RPBE gives C (space group #227) (under hydrostatic tension) a stress under hydrostatic tension at 12% mean linear strain of 73.1 GPa, a stress under hydrostatic tension at 14% mean linear strain of 75.7 GPa, a stress under hydrostatic tension at 16% mean linear strain of 76.7 GPa, a stress under hydrostatic tension at 18% mean linear strain of 76.5 GPa, a stress under hydrostatic tension at 20% mean linear strain of 75.3 GPa and a stress under hydrostatic tension at 22% mean linear strain of 73.3 GPa.